Relaxed structures from a DFT study of the ligand transfer F* + Hacac → acac* + HF, which hands acac to a top Zn atom (originally bonded to 5 F) on ZnF2(110)

They can include metastable forms and reference structures, such as a clean host or a free molecule. Learned potentials proposed many of the starting structures, and made any amorphous part.

A slab (C5F96H8O2Zn48), relaxed in r2SCAN+rVV10 with the first 40 atoms held:
159
Lattice="13.2354 0 0 6.6177 12.4841 0 0 0 27.5" pbc="T T F"
F 0.038 0 6
F 6.654 0 6
F 6.655 3.121 6
F 13.273 3.121 6
F 6.655 6.242 6
F 13.272 6.242 6
F 6.656 9.364 6
F 13.272 9.363 6
F 4.474 1.561 6.997
F 11.092 1.561 6.997
F 4.474 4.682 6.997
F 11.091 4.682 6.997
F 4.474 7.803 6.997
F 11.091 7.803 6.997
F 11.091 10.924 6.997
F 17.709 10.924 6.997
Zn 6.56 1.561 7.133
Zn 13.178 1.561 7.133
Zn 6.56 4.682 7.133
Zn 13.178 4.682 7.133
Zn 6.56 7.803 7.133
Zn 13.178 7.803 7.133
Zn 6.56 10.924 7.133
Zn 13.178 10.924 7.133
F 2.024 1.561 7.246
F 8.642 1.561 7.245
F 8.642 4.682 7.246
F 15.259 4.682 7.246
F 8.642 7.803 7.246
F 15.259 7.803 7.245
F 8.642 10.924 7.246
F 15.259 10.924 7.246
Zn 3.267 0 7.311
Zn 9.885 0 7.311
Zn 3.267 3.121 7.311
Zn 9.884 3.121 7.311
Zn 9.884 6.242 7.311
Zn 16.502 6.242 7.311
Zn 9.884 9.363 7.311
Zn 16.502 9.363 7.311
F 6.466 0.002 8.561
F 13.082 -0.001 8.558
F 6.464 3.123 8.557
F 13.083 3.121 8.56
F 6.467 6.245 8.559
F 13.084 6.243 8.561
F 6.467 9.362 8.559
F 13.084 9.364 8.561
F 10.018 0 9.262
F 3.401 3.124 9.261
F 10.016 3.131 9.261
F 3.399 6.241 9.264
F 10.002 6.269 9.278
F 10 9.345 9.283
F 16.633 9.365 9.264
F 10.014 12.467 9.263
F 1.318 1.564 10.441
F 7.937 1.559 10.444
F 14.56 4.681 10.446
F 14.559 7.803 10.448
F 14.56 10.927 10.447
Zn 3.308 1.562 10.532
Zn 9.925 1.559 10.541
F 7.929 4.679 10.459
F 7.931 7.804 10.504
F 7.929 10.925 10.472
Zn 6.615 0 10.565
Zn 13.232 0.005 10.555
Zn 6.615 3.118 10.555
Zn 13.234 3.123 10.563
Zn 3.306 4.684 10.557
Zn 9.925 4.695 10.553
Zn 6.61 6.24 10.55
Zn 13.229 6.242 10.559
Zn 16.54 7.803 10.553
Zn 6.609 9.366 10.551
Zn 13.229 9.365 10.56
Zn 9.925 10.906 10.58
Zn 16.541 10.923 10.556
F 5.295 1.562 10.668
F 11.911 1.564 10.668
F 5.289 4.672 10.662
F 11.918 4.677 10.67
F 5.288 7.802 10.654
Zn 9.923 7.81 10.653
F 11.917 7.803 10.686
F 11.918 10.93 10.674
F 18.524 10.934 10.66
F 3.215 0.029 11.828
F 9.831 3.104 11.831
F 3.222 3.123 11.852
F 9.852 6.199 11.879
F 16.473 6.246 11.861
F 9.862 9.399 11.911
F 16.473 9.361 11.86
F 16.461 12.482 11.856
F 0.105 0.02 12.565
F 6.778 0.018 12.571
F 6.737 3.107 12.567
F 13.391 3.11 12.571
F 6.663 6.217 12.554
F 13.42 6.222 12.555
F 6.654 9.382 12.557
F 13.423 9.379 12.554
F 11.237 7.787 13.745
Zn 3.368 0.03 13.769
Zn 3.336 3.136 13.799
Zn 9.978 3.094 13.772
Zn 3.342 6.249 13.807
F 8.701 7.787 13.846
Zn 16.572 9.358 13.807
F 11.233 10.992 13.835
Zn 16.58 12.47 13.803
F 11.217 1.532 13.913
F 4.601 1.597 13.915
F 11.223 4.624 13.859
F 4.587 4.692 13.939
Zn 6.665 4.679 13.948
Zn 9.975 6.216 13.871
Zn 6.68 7.802 13.949
Zn 13.271 7.803 13.95
Zn 9.987 9.388 13.928
Zn 6.671 10.925 13.946
F 17.825 10.91 13.947
Zn 6.679 1.569 14.003
Zn 13.296 1.553 14
Zn 13.28 4.677 13.99
F 4.594 7.805 13.964
Zn 13.279 10.931 13.99
F 8.733 11 14.025
F 8.763 1.55 14.13
F 2.143 1.573 14.127
F 8.74 4.623 14.071
F 15.369 4.691 14.131
F 15.367 7.801 14.119
F 15.37 10.92 14.128
F 6.606 0.01 15.145
F 6.626 3.145 15.148
F 13.221 3.113 15.143
F 6.663 6.241 15.128
F 13.182 6.25 15.117
F 6.688 9.362 15.129
F 13.185 9.356 15.113
F 6.619 12.462 15.146
H 10.371 7.612 15.887
O 10.052 9.087 15.948
O 10.107 6.624 16.008
H 8.233 10.986 16.44
H 8.245 4.767 16.468
C 9.107 9.089 16.813
C 9.097 6.655 16.885
C 8.613 5.334 17.326
C 8.622 7.864 17.33
C 8.583 10.394 17.288
H 9.443 4.774 17.763
H 9.405 10.943 17.754
H 7.807 5.433 18.048
H 7.768 10.276 17.997
H 7.821 7.874 18.052

A slab (C5F96H8O2Zn48), relaxed in r2SCAN+rVV10 with the first 40 atoms held:
159
Lattice="13.2354 0 0 6.6177 12.4841 0 0 0 27.5" pbc="T T F"
F 0.038 0 6
F 6.654 0 6
F 6.655 3.121 6
F 13.273 3.121 6
F 6.655 6.242 6
F 13.272 6.242 6
F 6.656 9.364 6
F 13.272 9.363 6
F 4.474 1.561 6.997
F 11.092 1.561 6.997
F 4.474 4.682 6.997
F 11.091 4.682 6.997
F 4.474 7.803 6.997
F 11.091 7.803 6.997
F 11.091 10.924 6.997
F 17.709 10.924 6.997
Zn 6.56 1.561 7.133
Zn 13.178 1.561 7.133
Zn 6.56 4.682 7.133
Zn 13.178 4.682 7.133
Zn 6.56 7.803 7.133
Zn 13.178 7.803 7.133
Zn 6.56 10.924 7.133
Zn 13.178 10.924 7.133
F 2.024 1.561 7.246
F 8.642 1.561 7.245
F 8.642 4.682 7.246
F 15.259 4.682 7.246
F 8.642 7.803 7.246
F 15.259 7.803 7.245
F 8.642 10.924 7.246
F 15.259 10.924 7.246
Zn 3.267 0 7.311
Zn 9.885 0 7.311
Zn 3.267 3.121 7.311
Zn 9.884 3.121 7.311
Zn 9.884 6.242 7.311
Zn 16.502 6.242 7.311
Zn 9.884 9.363 7.311
Zn 16.502 9.363 7.311
F 6.466 0.002 8.56
F 13.082 0 8.558
F 6.464 3.123 8.556
F 13.083 3.121 8.559
F 6.466 6.245 8.557
F 13.084 6.242 8.56
F 6.467 9.363 8.558
F 13.084 9.364 8.56
F 10.019 0 9.263
F 3.403 3.124 9.261
F 10.018 3.131 9.261
F 3.4 6.241 9.265
F 10.004 6.269 9.278
F 10.001 9.345 9.283
F 16.635 9.365 9.264
F 10.015 12.467 9.263
F 1.318 1.564 10.44
F 7.938 1.559 10.442
F 14.561 4.68 10.444
F 14.56 7.803 10.446
F 14.561 10.927 10.445
Zn 3.309 1.562 10.533
Zn 9.926 1.559 10.543
F 7.93 4.679 10.456
Zn 6.612 6.241 10.549
F 7.932 7.805 10.501
F 7.93 10.925 10.471
Zn 6.616 0 10.564
Zn 13.233 0.005 10.555
Zn 6.616 3.117 10.554
Zn 13.235 3.122 10.562
Zn 3.307 4.684 10.558
Zn 9.927 4.695 10.554
Zn 13.23 6.242 10.558
Zn 16.541 7.803 10.553
Zn 6.609 9.366 10.551
Zn 13.23 9.365 10.559
Zn 9.926 10.907 10.58
Zn 16.541 10.923 10.556
F 5.296 1.562 10.668
F 11.912 1.564 10.669
F 5.291 4.672 10.662
F 11.919 4.676 10.671
F 5.289 7.802 10.653
Zn 9.924 7.81 10.653
F 11.918 7.803 10.686
F 11.919 10.929 10.674
F 18.525 10.934 10.66
F 3.216 0.029 11.828
F 9.829 3.104 11.832
F 3.222 3.123 11.852
F 9.852 6.199 11.879
F 16.473 6.246 11.86
F 9.861 9.398 11.91
F 16.474 9.361 11.86
F 16.462 12.482 11.856
F 0.105 0.02 12.564
F 6.779 0.018 12.57
F 6.741 3.107 12.565
F 13.394 3.11 12.571
F 6.667 6.218 12.553
F 13.422 6.223 12.553
F 6.657 9.382 12.557
F 13.425 9.379 12.553
F 11.239 7.789 13.742
Zn 3.37 0.031 13.769
Zn 3.339 3.136 13.799
Zn 9.98 3.094 13.773
Zn 3.343 6.25 13.808
F 8.703 7.784 13.85
Zn 16.573 9.358 13.807
F 11.234 10.992 13.834
Zn 16.581 12.469 13.803
F 11.218 1.532 13.913
F 4.603 1.597 13.911
F 11.227 4.623 13.853
F 4.589 4.692 13.933
Zn 6.668 4.679 13.944
Zn 9.98 6.216 13.87
Zn 6.682 7.801 13.949
Zn 13.272 7.803 13.949
Zn 9.985 9.388 13.927
Zn 6.672 10.925 13.948
F 17.826 10.91 13.946
Zn 6.681 1.569 14.003
Zn 13.298 1.554 14
Zn 13.283 4.677 13.988
F 4.595 7.805 13.963
Zn 13.279 10.931 13.989
F 8.734 11.001 14.024
F 8.764 1.55 14.128
F 2.145 1.574 14.127
F 8.744 4.624 14.075
F 15.372 4.69 14.131
F 15.368 7.802 14.118
F 15.371 10.919 14.128
F 6.606 0.01 15.145
F 6.626 3.147 15.146
F 13.22 3.114 15.143
F 6.662 6.239 15.126
F 13.183 6.25 15.115
F 6.691 9.361 15.13
F 13.186 9.356 15.112
F 6.621 12.463 15.146
H 10.386 7.611 15.885
O 10.049 9.087 15.949
O 10.131 6.622 16.005
H 8.274 10.993 16.441
H 8.162 4.811 16.488
C 9.105 9.077 16.815
C 9.128 6.642 16.892
C 8.652 5.316 17.325
C 8.642 7.846 17.34
C 8.562 10.373 17.291
H 9.504 4.704 17.631
H 9.359 10.899 17.826
H 7.705 10.244 17.946
H 7.938 5.401 18.139
H 7.846 7.846 18.068

A slab (C5F96H8O2Zn48), relaxed in r2SCAN+rVV10 with the first 40 atoms held:
159
Lattice="13.2354 0 0 6.6177 12.4841 0 0 0 27.5" pbc="T T F"
F 0.038 0 6
F 6.654 0 6
F 6.655 3.121 6
F 13.273 3.121 6
F 6.655 6.242 6
F 13.272 6.242 6
F 6.656 9.364 6
F 13.272 9.363 6
F 4.474 1.561 6.997
F 11.092 1.561 6.997
F 4.474 4.682 6.997
F 11.091 4.682 6.997
F 4.474 7.803 6.997
F 11.091 7.803 6.997
F 11.091 10.924 6.997
F 17.709 10.924 6.997
Zn 6.56 1.561 7.133
Zn 13.178 1.561 7.133
Zn 6.56 4.682 7.133
Zn 13.178 4.682 7.133
Zn 6.56 7.803 7.133
Zn 13.178 7.803 7.133
Zn 6.56 10.924 7.133
Zn 13.178 10.924 7.133
F 2.024 1.561 7.246
F 8.642 1.561 7.245
F 8.642 4.682 7.246
F 15.259 4.682 7.246
F 8.642 7.803 7.246
F 15.259 7.803 7.245
F 8.642 10.924 7.246
F 15.259 10.924 7.246
Zn 3.267 0 7.311
Zn 9.885 0 7.311
Zn 3.267 3.121 7.311
Zn 9.884 3.121 7.311
Zn 9.884 6.242 7.311
Zn 16.502 6.242 7.311
Zn 9.884 9.363 7.311
Zn 16.502 9.363 7.311
F 13.077 0 8.559
F 6.463 3.123 8.56
F 13.087 3.125 8.557
F 6.462 6.24 8.558
F 13.086 6.246 8.557
F 6.46 9.364 8.557
F 13.08 9.359 8.556
F 13.076 12.482 8.558
F 3.408 0.001 9.262
F 10.022 0.018 9.263
F 3.398 3.125 9.265
F 10.011 3.136 9.282
F 3.396 6.246 9.265
F 10.023 6.211 9.275
F 10.034 9.355 9.259
F 16.635 9.36 9.263
F 1.329 1.551 10.424
F 7.933 7.807 10.432
F 7.938 10.927 10.433
F 14.555 10.924 10.427
F 7.926 1.556 10.459
Zn 13.236 3.114 10.55
F 7.934 4.683 10.488
F 14.561 4.69 10.454
Zn 9.931 7.791 10.54
F 14.559 7.802 10.453
Zn 13.238 9.369 10.549
Zn 9.924 10.929 10.544
Zn 16.546 10.924 10.535
Zn 13.231 0 10.562
Zn 3.307 1.564 10.558
Zn 9.921 1.575 10.589
Zn 6.615 3.122 10.556
Zn 3.311 4.685 10.555
Zn 6.62 6.247 10.556
Zn 13.235 6.243 10.551
Zn 16.547 7.803 10.558
Zn 6.622 9.364 10.562
Zn 13.23 12.483 10.56
F 5.288 1.557 10.663
F 11.92 1.558 10.678
F 5.292 4.689 10.662
Zn 9.931 4.664 10.657
F 11.932 4.686 10.682
F 5.293 7.812 10.667
F 11.929 7.804 10.693
F 11.911 10.919 10.673
F 18.534 10.916 10.676
F 9.812 9.376 11.822
F 16.45 12.449 11.829
F 3.222 0.005 11.857
F 3.229 3.128 11.862
F 9.825 3.08 11.907
F 16.47 6.244 11.863
F 9.817 6.291 11.858
F 16.45 9.359 11.856
F 13.483 3.078 12.535
F 6.663 3.117 12.559
F 6.686 6.282 12.563
F 13.461 6.27 12.581
F 6.771 9.362 12.572
F 13.427 9.403 12.555
F 6.789 12.468 12.565
F 13.338 12.464 12.568
F 11.293 4.654 13.513
Zn 3.355 0.015 13.806
F 11.24 1.505 13.823
Zn 3.326 3.132 13.809
Zn 3.365 6.245 13.807
Zn 10.006 6.22 13.832
F 11.256 7.858 13.761
Zn 9.972 9.376 13.761
Zn 16.585 9.359 13.803
Zn 16.592 12.473 13.777
F 4.59 1.576 13.932
Zn 10.006 3.127 13.946
Zn 6.686 4.691 13.949
F 8.714 4.716 13.881
Zn 13.272 4.668 13.887
F 4.59 7.808 13.941
Zn 13.301 7.844 13.911
F 11.218 10.934 13.899
F 17.836 10.91 13.897
F 8.725 1.489 13.984
Zn 6.684 1.567 13.971
Zn 13.278 1.558 13.992
F 4.58 4.676 13.956
Zn 6.701 7.806 13.997
Zn 6.682 10.926 13.991
Zn 13.295 10.942 14.008
F 2.138 1.571 14.145
F 15.347 4.714 14.13
F 15.362 7.789 14.144
F 8.77 10.936 14.124
F 15.377 10.905 14.145
F 8.788 7.836 14.151
F 13.233 -0.001 15.141
F 6.656 3.138 15.132
F 13.18 3.163 15.093
F 6.633 6.236 15.139
F 6.613 9.365 15.144
F 13.191 9.351 15.132
F 6.591 0.019 15.154
F 13.062 6.271 15.151
H 11.667 6.188 15.738
O 10.708 5.865 15.765
O 9.93 3.231 15.913
C 9.237 3.629 16.864
C 10.018 6.009 16.919
H 9.59 8.074 16.927
H 8.47 1.663 17.185
C 9.258 4.987 17.372
H 7.324 2.983 17.482
C 8.363 2.663 17.597
C 10.114 7.346 17.555
H 11.159 7.664 17.616
H 8.65 5.181 18.246
H 9.67 7.357 18.547
H 8.596 2.667 18.664

A slab (C5F95H7O2Zn48), relaxed in r2SCAN+rVV10 with the first 40 atoms held:
157
Lattice="13.2354 0 0 6.6177 12.4841 0 0 0 27.5" pbc="T T F"
F 0.038 0 6
F 6.654 0 6
F 6.655 3.121 6
F 13.273 3.121 6
F 6.655 6.242 6
F 13.272 6.242 6
F 6.656 9.364 6
F 13.272 9.363 6
F 4.474 1.561 6.997
F 11.092 1.561 6.997
F 4.474 4.682 6.997
F 11.091 4.682 6.997
F 4.474 7.803 6.997
F 11.091 7.803 6.997
F 11.091 10.924 6.997
F 17.709 10.924 6.997
Zn 6.56 1.561 7.133
Zn 13.178 1.561 7.133
Zn 6.56 4.682 7.133
Zn 13.178 4.682 7.133
Zn 6.56 7.803 7.133
Zn 13.178 7.803 7.133
Zn 6.56 10.924 7.133
Zn 13.178 10.924 7.133
F 2.024 1.561 7.246
F 8.642 1.561 7.245
F 8.642 4.682 7.246
F 15.259 4.682 7.246
F 8.642 7.803 7.246
F 15.259 7.803 7.245
F 8.642 10.924 7.246
F 15.259 10.924 7.246
Zn 3.267 0 7.311
Zn 9.885 0 7.311
Zn 3.267 3.121 7.311
Zn 9.884 3.121 7.311
Zn 9.884 6.242 7.311
Zn 16.502 6.242 7.311
Zn 9.884 9.363 7.311
Zn 16.502 9.363 7.311
F 6.451 3.139 8.538
F 13.092 6.242 8.55
F 6.455 9.344 8.541
F 13.086 9.366 8.55
F 13.076 12.482 8.55
F 13.082 0.004 8.553
F 13.083 3.12 8.551
F 6.463 6.245 8.564
F 10.012 0.011 9.26
F 3.425 3.124 9.265
F 9.985 3.168 9.272
F 3.443 6.243 9.267
F 9.957 6.265 9.294
F 9.967 9.307 9.299
F 16.658 9.36 9.267
F 10.016 12.462 9.262
F 7.929 1.533 10.393
F 1.324 1.571 10.433
F 14.579 4.677 10.414
F 14.578 7.804 10.418
F 14.564 10.921 10.43
F 7.927 10.953 10.417
Zn 3.304 1.553 10.545
Zn 9.921 1.574 10.537
Zn 6.614 3.087 10.496
Zn 13.236 3.13 10.549
F 7.889 4.688 10.547
Zn 6.609 6.241 10.55
Zn 13.234 6.242 10.542
Zn 6.614 9.401 10.494
Zn 13.232 9.354 10.541
Zn 13.229 0.022 10.565
F 5.288 1.537 10.621
Zn 3.314 4.679 10.556
Zn 9.927 4.715 10.633
F 7.894 7.797 10.591
F 11.927 7.801 10.647
Zn 16.55 7.806 10.555
Zn 9.922 10.894 10.568
Zn 16.538 10.933 10.559
F 18.516 10.959 10.602
Zn 13.228 12.467 10.556
F 11.91 1.577 10.661
F 5.308 4.68 10.717
F 11.931 4.68 10.654
F 5.311 7.796 10.725
Zn 9.926 7.783 10.745
F 11.918 10.914 10.668
F 3.213 0.016 11.837
F 9.769 3.079 11.837
F 9.839 0.004 11.856
F 3.268 3.126 11.866
F 9.829 6.194 11.923
F 16.494 6.243 11.858
F 9.806 9.433 11.926
F 16.511 9.363 11.869
F 6.694 2.947 12.488
F 13.438 3.109 12.546
F 13.528 6.224 12.515
F 13.475 9.384 12.525
F 6.621 9.561 12.476
F 0.105 0.042 12.579
F 13.381 12.477 12.57
F 6.536 6.204 12.729
F 11.285 7.772 13.446
F 11.229 4.639 13.617
F 8.574 7.707 13.649
Zn 6.669 4.497 13.711
Zn 6.654 7.98 13.658
Zn 3.332 0.003 13.786
Zn 9.957 0.034 13.807
Zn 3.348 3.126 13.82
Zn 9.945 3.192 13.802
Zn 16.538 6.248 13.8
Zn 16.585 9.382 13.821
F 4.588 1.57 13.939
F 11.187 1.592 13.897
F 8.623 4.678 13.942
Zn 13.234 4.687 13.92
Zn 13.244 7.793 13.896
Zn 9.972 9.33 13.949
Zn 13.274 10.901 13.95
F 11.213 10.969 13.86
Zn 6.669 1.492 14.041
Zn 13.269 1.599 13.993
F 4.629 4.723 13.996
F 4.633 7.771 13.975
F 17.818 10.938 13.971
Zn 6.675 10.997 14.042
F 2.129 1.573 14.119
F 8.738 1.591 14.142
F 15.386 4.674 14.124
Zn 10.027 6.354 14.143
F 15.393 7.83 14.123
F 15.368 10.946 14.108
F 8.717 10.977 14.097
F 6.618 9.31 15.043
F 6.566 3.154 15.073
F 13.19 3.166 15.127
F 13.182 6.247 15.065
F 13.168 9.33 15.082
F 13.178 0.059 15.175
F 13.211 12.428 15.168
O 9.99 8.366 15.613
O 10.236 5.598 15.906
H 11.582 10.323 16.605
C 10.623 8.439 16.725
C 10.842 5.97 16.964
H 12.154 4.332 17.196
C 10.895 9.801 17.277
H 9.96 10.365 17.31
C 11.022 7.292 17.405
C 11.394 4.848 17.79
H 10.601 4.125 17.991
H 11.546 7.427 18.34
H 11.335 9.768 18.27
H 11.83 5.185 18.727
